Simulation summary

crystal  space group  case  functional  result
TlVBr₄  C2/m, No. 12  -  r2SCAN+U+rVV10  average volume per atom 30 Å³ per atom
RhIrAs₆  C2/m, No. 12  193Ir Mössbauer parameters  DFT (r2SCAN)  isomer shift (IS) at the Ir site relative to Ir metal -0.05 mm/s
La2NiGe3  P6/mmm  -  DFT (r2SCAN)  4s orbital population per Ge atom (occupied states) 1.3; E_F-referenced center of mass of the occupied Ge 4s partial DOS -8.87 eV; 4p orbital population per Ge atom (occupied states) 2.9; E_F-referenced center of mass of the occupied Ge 4p partial DOS -2.90 eV
LiZn₂InS₄  I4̄2m, No. 121  -  hybrid DFT (HSE06)  calculated minimum direct band gap 3.23 eV; calculated energy gap including spin-orbit interaction 3.21 eV
C₂₁H₁₉P  P1, No. 1  -  r2SCAN+rVV10  modulus of rigidity 5.6 GPa; elastic modulus 14.6 GPa; Poisson's ratio 0.29; crystallographic density D_x 1.32 g/cc; bulk modulus B 11.3 GPa; Ranganathan–Ostoja-Starzewski anisotropy index 2.1
ScNbAs  Pnma, No. 62  -  DFT (r2SCAN)  small-sphere absorption in water over the 400–700 nm range 13 μm²/μm³; small-sphere absorption in water over the 700–1350 nm range 4.5 μm²/μm³
β-dipotassium carbonate  -  -  DFT (r2SCAN)  3p orbital population per K atom (occupied states) 6.0; normalized first moment of the occupied K 3p projected density of states about the VBM -12.29 eV; 2p orbital population per C atom (occupied states) 1.4; normalized first moment of the occupied C 2p projected density of states about the VBM -5.72 eV; 2p orbital population per O atom (occupied states) 4.9; normalized first moment of the occupied O 2p projected density of states about the VBM -2.82 eV
Li₃Pb₂USe₆  C2/m, No. 12  -  r2SCAN+rVV10  electron DOS effective mass 14 m_0; N_C (300 K) 1.3e+21 per cm³; separation between the lowest conduction band and the next one of the same spin 0.00 eV; hole eff. mass 0.54 m_0; valence-band density-of-states effective mass 0.70 m_0; valence-band effective DOS at room temperature 1.5e+19 per cm³
Sc₃CoPd  Fmmm, No. 69  -  DFT (r2SCAN)  ħω_p 1.93 eV; RMS Fermi velocity 2.45 ×10⁵ m/s; bulk resistivity × electron mean free path 35.8 ×10⁻¹⁶ Ω m²; lowest free-carrier plasma energy 1.59 eV; plasma frequency along the direction where it is highest 2.22 eV; product of resistivity and electron mean free path along the most favourable axis 30.3 ×10⁻¹⁶ Ω m²
Bi4GeSe7  P-3m1  -  r2SCAN+rVV10  4p orbital population per Se atom (occupied states) 4.5; normalized first moment of the occupied Se 4p projected density of states about the VBM -2.55 eV
Rb₂NaRh₃F₁₂  R3̄m, No. 166  -  DFT (r2SCAN)  E(VB) − E(VB−1) 0.00 eV
C₈H₁₆Ba₂O₁₄  P1̄, No. 2  -  r2SCAN+rVV10 shifted to the HSE06 gap  energy at which direct absorption first reaches 1 per micrometre 6.76 eV; calculated absorption onset relative to the band gap 0.43 eV; energy at which direct absorption first reaches 10 per micrometre 7.18 eV; direct optical absorption coefficient α at λ = 589 nm 0.00 per μm; ideal solar cell efficiency for a 0.5 μm thick absorber with direct absorption only 0.0 %
RbCdInP₂  C2/m, No. 12  -  r2SCAN+SOC  spin-orbit-induced spin splitting in the valence band 0.00 meV; spin-splitting coefficient α_VB 0.00 eV Å; conduction band spin-splitting energy 0.00 meV; spin-splitting parameter α of the conduction band 0.00 eV Å
Cu6SnSi  Pmm2  119Sn Mössbauer spectrum  DFT (r2SCAN)  Sn isomer shift relative to CaSnO₃ or SnO₂ 1.54 mm/s; quadrupolar splitting for Sn -0.20 mm/s; electric field gradient V_zz at Sn 2.40 ×10²¹ V/m²; tin electric field gradient (EFG) asymmetry parameter 0.02
Ca₂BiSb  R3m, No. 160  -  r2SCAN+rVV10  E_f -0.9 eV/atom
Zr₆Co₂N  P2₁/c, No. 14  -  DFT (r2SCAN)  absolute value of the nuclear quadrupole coupling constant of nitrogen 0.422 MHz; highest pure quadrupole resonance frequency of nitrogen 0.372 MHz
Hf₄Zn  I4/mmm, No. 139  -  DFT (r2SCAN)  L* value 76; CIE 1976 a* coordinate 1; CIELAB b* 3; C*_ab 4
La4S3  R-3m  -  r2SCAN+rVV10  average volume per atom 28 Å³ per atom
ScIn₂CrS₆  R3, No. 146  -  r2SCAN shifted to the HSE06 gap  ordinary refractive index at 589 nm 3.16; real part of the refractive index for E ∥ c at 589 nm 3.18
ordered Cd₀.₂Zn₀.₈Se  R3m, No. 160  -  DFT (r2SCAN)  mean Cd Bader volume 21.1 Å3; mean Zn Bader volume 14.9 Å3; mean Se Bader volume 31.6 Å3
Ac₂NSBr  C2/m, No. 12  -  r2SCAN+SOC  r2SCAN band gap with spin-orbit coupling 1.52 eV
Ba₃Zn₂In  P4/mmm, No. 123  -  DFT (r2SCAN)  Re ε_r at 633 nm wavelength -7.2; imaginary part of the dielectric constant at a wavelength of 633 nm 14
Zr3NbMn8  Cm  -  DFT (r2SCAN)  magnetic moment 0.4 μ_B/atom
Ba₂UAs₃  C2/m, No. 12  -  r2SCAN+rVV10 shifted to the HSE06 gap  calculated absorption onset relative to the band gap 0.13 eV; energy at which direct absorption first reaches 10 per micrometre 1.28 eV; direct optical absorption coefficient α at λ = 589 nm 34 per μm; ideal solar cell efficiency for a 0.5 μm thick absorber with direct absorption only 26.8 %